compound	symmetry	case	theory	result
Ag2NiSn	F-43m, cubic	-	PBEsol	V/N 16.1 A^3/atom
ordered BiSbSe1.5Te1.5	Cm, monoclinic	-1.5% biaxial strain in the (001) plane	PBE+D3(BJ)	unit cell dimension a 19.41 Å; length of lattice vector b 4.135 Å; lattice constant c 7.367 Å; mass per unit volume 7.246 g/cm^3; average nearest-neighbor distance 2.911 Å; minimum distance from Bi to its nearest neighbors 2.911 Å